crystal & symmetry & theory & result \\
\hline
Ti12Ga3Sb & No. 47 & r2SCAN & first-neighbor distance r(Ti–Ti) 2.47 angstrom; Ti–Ga nearest-neighbor distance 2.80 angstrom; Ti–Sb nearest-neighbor distance 2.88 angstrom \\
C26H24N2O4 & P-1 & r2SCAN+rVV10 & H–O nearest-neighbor distance 1.06 angstrom; C–H nearest-neighbor distance 1.08 angstrom; C–O nearest-neighbor distance 1.23 angstrom; C–N nearest-neighbor distance 1.33 angstrom; first-neighbor distance r(C–C) 1.38 angstrom \\
Rh2GaP & P21/c & r2SCAN & Rh–P nearest-neighbor distance 2.30 angstrom; Rh–Ga nearest-neighbor distance 2.53 angstrom \\
Zn2NCl & No. 122 & r2SCAN & Zn–N nearest-neighbor distance 1.90 angstrom; Zn–Cl nearest-neighbor distance 2.63 angstrom \\
La5In4Ga & No. 123 & r2SCAN & La–Ga nearest-neighbor distance 3.29 angstrom; La–In nearest-neighbor distance 3.41 angstrom \\
La2RhIr3As4 & No. 115 & r2SCAN & Ir–As nearest-neighbor distance 2.46 angstrom; Rh–As nearest-neighbor distance 2.55 angstrom; La–As nearest-neighbor distance 3.25 angstrom \\
CaSO3 & P21/c & r2SCAN & S–O nearest-neighbor distance 1.52 angstrom; Ca–O nearest-neighbor distance 2.35 angstrom \\
C9H7ClN2S2 & No. 4 & r2SCAN+rVV10 & C–H nearest-neighbor distance 1.08 angstrom; C–N nearest-neighbor distance 1.29 angstrom; first-neighbor distance r(C–C) 1.37 angstrom; C–Cl nearest-neighbor distance 1.71 angstrom; C–S nearest-neighbor distance 1.72 angstrom \\
FeRh5In4 & P4/mmm & r2SCAN & Fe–Rh nearest-neighbor distance 2.61 angstrom; Rh–In nearest-neighbor distance 2.76 angstrom \\
C8H10CdCl2N4 & No. 7 & r2SCAN+rVV10 & C–H nearest-neighbor distance 1.08 angstrom; C–N nearest-neighbor distance 1.33 angstrom; Cd–N nearest-neighbor distance 2.24 angstrom; Cd–Cl nearest-neighbor distance 2.43 angstrom \\
Y3Zn2Al9 & No. 71 & r2SCAN & Zn–Al nearest-neighbor distance 2.56 angstrom; first-neighbor distance r(Al–Al) 2.58 angstrom; Y–Zn nearest-neighbor distance 3.10 angstrom; Y–Al nearest-neighbor distance 3.12 angstrom \\
V2WCr6 & R-3 & r2SCAN & V–Cr nearest-neighbor distance 2.56 angstrom; V–W nearest-neighbor distance 2.57 angstrom \\
Sr2Rh4SnGe3 & No. 115 & r2SCAN & Rh–Ge nearest-neighbor distance 2.50 angstrom; Rh–Sn nearest-neighbor distance 2.60 angstrom; Sr–Rh nearest-neighbor distance 3.29 angstrom \\
Y5Bi3 & No. 193 & r2SCAN+rVV10 & Y–Bi nearest-neighbor distance 3.10 angstrom; first-neighbor distance r(Y–Y) 3.19 angstrom \\
Y4Ni4Al & C2/m & r2SCAN & Ni–Al nearest-neighbor distance 2.44 angstrom; first-neighbor distance r(Ni–Ni) 2.45 angstrom; Y–Ni nearest-neighbor distance 2.86 angstrom \\
Sc6SnS3 & No. 11 & r2SCAN & Sc–S nearest-neighbor distance 2.49 angstrom; Sc–Sn nearest-neighbor distance 2.96 angstrom \\
CuAuTeSe3 & No. 11 & r2SCAN & Cu–Se nearest-neighbor distance 2.38 angstrom; first-neighbor distance r(Se–Se) 2.43 angstrom; Au–Se nearest-neighbor distance 2.51 angstrom; Cu–Te nearest-neighbor distance 2.59 angstrom \\
K2PtC2 & No. 164 & r2SCAN & first-neighbor distance r(C–C) 1.27 angstrom; Pt–C nearest-neighbor distance 1.97 angstrom; K–C nearest-neighbor distance 3.01 angstrom \\
KSr2SbBr8 & P2/m & r2SCAN+rVV10 & Sb–Br nearest-neighbor distance 2.80 angstrom; Sr–Br nearest-neighbor distance 2.98 angstrom; K–Br nearest-neighbor distance 3.10 angstrom \\
Y2CuAu & No. 38 & r2SCAN & Cu–Au nearest-neighbor distance 2.82 angstrom; Y–Au nearest-neighbor distance 2.98 angstrom; Y–Cu nearest-neighbor distance 2.99 angstrom \\
C2H6O6Zn & No. 14 & r2SCAN+rVV10 & H–O nearest-neighbor distance 0.98 angstrom; H–C nearest-neighbor distance 1.10 angstrom; C–O nearest-neighbor distance 1.25 angstrom; Zn–O nearest-neighbor distance 2.04 angstrom \\
YFeBC & P4/nmm & r2SCAN & B–C nearest-neighbor distance 1.47 angstrom; Fe–B nearest-neighbor distance 2.25 angstrom; Y–C nearest-neighbor distance 2.45 angstrom \\
Y3Mg2In4 & No. 12 & r2SCAN & Mg–In nearest-neighbor distance 2.81 angstrom; Y–In nearest-neighbor distance 3.31 angstrom; Y–Mg nearest-neighbor distance 3.33 angstrom \\
Li2Ba2ThS5 & No. 12 & r2SCAN+rVV10 & Li–S nearest-neighbor distance 2.30 angstrom; Th–S nearest-neighbor distance 2.74 angstrom; Ba–S nearest-neighbor distance 3.10 angstrom \\